We ran harmonic transition-state theory on RPBE//rev-vdW-DF2 on the surface reaction CH3OH_ads → CH2OH_ads + H_ads on single-crystal W(110) and found that its decadic logarithm of the forward rate coefficient in s⁻¹ at 200 °C is 3.8, its decadic logarithm of the forward rate coefficient in s⁻¹ at 300 °C is 5.2, its decadic logarithm of the forward rate coefficient in s⁻¹ at 400 °C is 6.2, its 300 °C reverse rate constant per site at unit coverages, log10(k/s⁻¹) is 1.9 and its log10 of the reactive sticking coefficient at 300 °C is -8.6. When the reaction RhCl(CO)* → RhCl* + CO* on Rh(111) precovered with 4.0 I per nm² (1.01 nm² cell) is calculated with rev-vdW-DF2 (remark: this method missed its lab check on clean surfaces' barriers; the barrier may be too high, as the path starts above the reactants' lowest state; the saddle has no imaginary mode on a rigid slab), the intrinsic activation energy of the surface step, from the adsorbed reactant is 0.66 eV, the ETS − E(separately adsorbed products) is 0.51 eV and the transition-state energy relative to that on the clean surface, both referenced to the gas phase is 0.45 eV. We ran r2SCAN + harmonic transition-state theory on a Si dangling bond (backed by three Si, a centre of the Pb family) near the interface of SiO2/Si0.75Ge0.25(110) strained to Si (0.9 Å into the Si0.75Ge0.25 from interface 1, total charge 0, reaction: Si• + HCl → Si-Cl + H) (remark: one path at one site in one model; the released atom ends up bonded, not free; only H's modes are counted; no tunnelling; not checked against measurements) and found that its KIE (kH/kD) of the forward reaction at 125 °C is 3.6 and its KIE (kH/kD) of the forward reaction at 400 °C is 2.2. When the gas-phase reaction ScCp2I → ScCp2 + I is calculated with a collision-limit estimate on PBE0-D3(BJ) (remark: not checked against measurements), the upper bound on log10(k∞/s⁻¹) at 200 °C is -21.5, the upper bound on log10(k∞/s⁻¹) at 300 °C is -14.9 and the upper bound on log10(k∞/s⁻¹) at 400 °C is -10.2.